We ran r2SCAN+rVV10 on CuGdBaTe2Se (space group Cmcm) and found that its electron m* (∥ a) is 0.28 m₀, its electron mass parallel to the b-axis is 0.67 m₀ and its electron mass parallel to the c-axis is 1.0 m₀.
When WAs2O8 (space group C2/m) is calculated with r2SCAN+rVV10, the main component Vzz of the EFG tensor at W is 4.39 ×10²¹ V/m² and the quadrupole asymmetry parameter for tungsten is 0.03.
When PrNiSb2 (space group P4/nmm) is calculated with DFT (r2SCAN) (remark: 4f levels left out), the calculated E_gap is 0.0 eV.
When SmPtGa (space group Pnma) is calculated with DFT (r2SCAN), the plasma frequency is 3.77 eV, the root-mean-square Fermi velocity is 4.50 ×10⁵ m/s, the resistivity–mean free path product (ρλ) is 16.8 ×10⁻¹⁶ Ω m², the ωp,min is 3.13 eV, the ωp,max is 4.15 eV and the resistivity–mean free path product along the best axis is 14.1 ×10⁻¹⁶ Ω m².
We ran DFT (r2SCAN) on Sr6AgZn5 (space group Cmmm) and found that its average Bader volume of Sr is 22.0 Å^3, its average Bader volume of Ag is 38.6 Å^3 and its average Bader volume of Zn is 36.3 Å^3.
When CuInZrTe2S (space group Cmcm) is calculated with DFT (r2SCAN), the ΔHf is -0.8 eV atom⁻¹.
We ran DFT (r2SCAN) on Cu2AcYGe2 (space group P-3m1) and found that its total DOS at the Fermi energy calculated with SOC is 0.24 per eV per atom.
We ran DFT (r2SCAN) on GaRh6V3 (space group P2_1/m) and found that its NN Rh–Ga separation is 2.49 Å and its NN V–Rh separation is 2.50 Å.
We ran r2SCAN+rVV10 on C8H16Cl2O2Pt (space group C2/c) and found that its effective mass of electrons is 15.00 m₀.
We ran DFT (r2SCAN) on InVRh2 (space group I4/mmm) and found that its In 5p electron count per atom (filled states) is 2.3 and its mean energy of the filled indium 5p states measured from the Fermi level is -3.62 eV.
We ran DFT (r2SCAN) on Zn2Ag2Sr (space group I4/mmm) and found that its colour parameter L* is 91, its CIE a* is -1, its CIE 1976 b* coordinate is 1 and its CIELAB chroma is 2.
We ran DFT (r2SCAN) on GaRhRuSc (space group Pmmm) and found that its Sc 3d PDOS at EF (states/eV/Sc atom) is 0.22, its Ru 4d PDOS at EF (states/eV/Ru atom) is 0.50, its Rh 4d PDOS at EF (states/eV/Rh atom) is 0.47, its Ga 4s PDOS at EF (states/eV/Ga atom) is 0.025 and its Ga 4p PDOS at EF (states/eV/Ga atom) is 0.20.